Calculated properties

rhenium(0001)–Ca-terminated calcium stannate (010) interface | r2SCAN+rVV10 with HSE06 band edges | φBn 0.373 eV
gadolinium titanate (100) (Fd-3m) on a hafnium germanate (001) (I41/a) substrate | r2SCAN+rVV10 | W_sep 1.71 J m-2 | smallest cross-interface atomic separation 2.08 Å | dipole potential step across the interface -0.302 eV
sodium antimonate/BiAlO3 heterojunction, (001) orientation, at the in-plane lattice constant of LSAT | a dielectric-dependent hybrid + spin-orbit coupling (remark: this method failed a lab check: barrier for electrons) | ΔEc (BiAlO3 relative to NaSbO3) 0.559 eV
Ga0.5In0.5As/GaSb0.5As0.5 heterojunction, (001) orientation, at the in-plane lattice constant of InP | HSE06 + spin-orbit coupling | ΔEc (GaSb0.5As0.5 relative to Ga0.5In0.5As) 0.447 eV | ΔEv (Ga0.5In0.5As relative to GaSb0.5As0.5) -0.357 eV | calculated bandgap of Ga0.5In0.5As 0.652 eV | calculated bandgap of GaSb0.5As0.5 0.741 eV
ruthenium(0001) (P63/mmc) on a scandium(III) telluride (001) (Fddd) substrate | r2SCAN+rVV10 (remark: this method failed a lab check: work of separation) | W_sep 1.83 J m-2
yttrium monosilicide (001) (Cmcm) on a germanium dioxide (101) (P42/mnm) substrate, coincidence cell 2 | r2SCAN+rVV10 (remark: this method failed a lab check: work of separation) | W_sep 2.25 J m-2
I4/mcm W2B(001) on Pbam Bi2Al4O9(001) | r2SCAN+rVV10 with HSE06 band edges (remark: this method failed a lab check: a barrier's change between two metals on one substrate) | φBn 1.56 eV | φBp 2.30 eV
monoclinic C10Pa4Y3 in C2/m | DFT-r2SCAN | MCIA on diamond(001) (strain ≤ 2%) 57 Å²
zinc(0001)–Hf-terminated strontium hafnate (010) interface | r2SCAN+rVV10 with HSE06 band edges | φBn 2.28 eV
1L-tungsten sulfoselenide/1L-hafnium diselenide | r2SCAN+rVV10 with HSE06 band edges (remark: this method failed a lab check: barrier for holes) | ΔEv (HfSe2 relative to WSeS) 0.0307 eV
PtO2 on PdS2 | r2SCAN+rVV10 with HSE06 band edges | ΔEc (PtO2 relative to PdS2) -0.614 eV
Pnnm NiSb2(110) on Fm-3m Ba2MgWO6(110) | r2SCAN+rVV10 | smallest cross-interface atomic separation 1.92 Å | dipole potential step across the interface 0.796 eV